Compound & Symmetry & System & Theory & Remark & Result \\
\hline
clean Si(001)-2x1 & - & neutral P atom on Si's site, periodic surface cell, 2.36 nm² & RPBE//r2SCAN+rVV10 & r2SCAN+rVV10 missed its lab check & segregation energy from layer 9 to the surface layer, negative if favorable -0.98 eV; energy change on moving the atom from the ninth to the second layer -0.34 eV; segregation energy from layer 9 to layer 3 (between dimer rows), negative if favorable -0.02 eV; E(layer 3, under a dimer row) − E(layer 9) -0.44 eV; ΔE$_{seg}$ (L9 → L4, trough site between dimer rows), <0 favourable -0.06 eV; fourth-layer segregation energy under a dimer row, referenced to the ninth layer, negative if favourable -0.46 eV \\
gaseous GaMe2(SMe) & - & name: (methanethiolato)dimethylgallium & B2GP-PLYP-D3(BJ)//ωB97X-D3(BJ) & not checked against measurements & vertical ionization energy 8.80 eV; adiabatic ionization energy 8.33 eV; adiabatic electron affinity EA_ad 0.10 eV; vertical detachment energy of the anion 1.03 eV \\
isolated Cl⁰–Ag⁰ atom pair & - & most stable electronic state found, E = 0 for the dissociated atoms & scalar-relativistic CCSD(T) & not checked against measurements & pair potential V(r) at r = 0.3 Å 5662.3 eV; pair potential V(r) at r = 0.35 Å 3907.0 eV; pair potential V(r) at r = 0.4 Å 2724.9 eV; pair potential V(r) at r = 0.45 Å 1958.8 eV; pair potential V(r) at r = 0.5 Å 1447.1 eV; pair potential V(r) at r = 0.6 Å 841.8 eV \\
gas-phase reaction BHI2 → BI2 + H & - & - & a collision-limit estimate on CCSD(T)//PBE0-D3(BJ) with Lindemann falloff & not checked against measurements & log10(k$_{max}$ / s⁻¹) at 300 °C in 100 Pa N$_{2}$, with k$_{max}$ an upper bound on the rate constant -25.4 \\
SiFCH$_{3}$ adsorbed at the Si-terminated (011) face of MnP-structured RhSi, with axes b < a < c & - & - & rev-vdW-DF2 & this method missed its lab check & formation energy (gas-phase reference states: CH$_{4}$, SiH$_{4}$, HF, H$_{2}$) -2.15 eV \\
splitting by F⁻, with water as the solvent, of the Zr–N bond in the Zr(OH)$_{3}$-NH$_{2}$ cluster used to model the oxidised surface of a nitride of zirconium & - & 3 added explicit waters, c(etchant) = 1 mol/L, via initial addition of the new group to the metal & ωB97M-V/SMD//B3LYP-D4 & this method missed its lab check; the metal has fewer neighbors than in many solids, so may react far more easily than its film; the metal may hold too few waters; ωB97M-V's barriers on metals are below measured ones & gas-phase electronic energy term in the Gibbs free energy barrier ΔG‡ at 25 °C 9.9 kJ/mol; implicit solvation contribution to the free energy barrier at 25 °C 24.2 kJ/mol; zero-point energy contribution to the Gibbs free energy of activation at 25 °C 2.2 kJ/mol; thermal enthalpy part of the Gibbs energy barrier at 25 °C -2.9 kJ/mol; activation entropy term −TΔS‡ at 25 °C 5.6 kJ/mol \\
zinc-blende GeSi & F$\bar{4}$3m & Mg substituting for Ge ($\mathrm{Mg_{Ge}}$) & HSE06 & a charge may not be stable & trap level E$_{t}$ − E$_{v}$ (0/−) 0.45 eV; trap depth E$_{c}$ − E$_{t}$ (0/−) 0.64 eV; trap level E$_{t}$ − E$_{v}$ (−/2−) 0.66 eV; trap depth E$_{c}$ − E$_{t}$ (−/2−) 0.43 eV \\
pristine AlN (10$\bar{1}$0) facet & - & surface Al atom (bonded to 4 N, and to Mg of the adsorbate; 0.9 Å below the adsorbate-free surface's top heavy atom) beside intact adsorbed MgCp2, at a coverage of 1.08/nm² & HSE06 ΔSCF on r2SCAN+rVV10 geometries & its lab check passed, but had no case like this; partly dissociated, with a bond stretched by over 18% & XPS chemical shift of Al 2p3/2 from the substrate component -0.09 eV \\
TiN(100) (clean surface) & - & reaction [C2H5O]* + MoO2Cl2 → Cl* + [C2H5O]MoO2Cl at a full inhibitor layer of ethanol (bound by EtOH → C2H5O* + ½ H2; 6.7 per nm²), 10 Pa gas pressure, 1.78 nm² cell & transition-state theory on optB88-vdW//r2SCAN+rVV10 & not checked against measurements; with estimated vibrations & base-10 logarithm of the reverse rate coefficient in s⁻¹ at 400 °C 9.8; log10 of the reaction probability per impingement at T = 400 °C -14.2 \\
Co(NH$_{2}$OH)(OH)(H$_{2}$O)$_{4}$⁺ (aq) & - & octahedral, quartet, ligand bound by 1 amine N, protonated at O on N; ligand, in any protonation state: hydroxylamine & ωB97M-V/SMD//B3LYP-D4 with 12 explicit outer waters & - & net intrinsic atomic orbital charge of the outer-sphere water molecules 0.25 e \\
formation of cyclo[CH(SiCl$_{2}$)CHCHCHCH]* and Cl* from cyclo[CH(SiCl$_{3}$)CHCHCHCH]* on the Si termination of PtSi(011) (lattice constants b < a < c) & - & - & rev-vdW-DF2 & not checked against measurements & energy of reaction with all species adsorbed separately -1.00 eV \\
CH$_{2}$CN on the (110) surface of tungsten & - & - & RPBE//rev-vdW-DF2 & the same calculation in rev-vdW-DF2 missed its lab check & E$_{f}$ [CH$_{4}$(g)/NH$_{3}$(g)/H$_{2}$(g) reference] 2.00 eV \\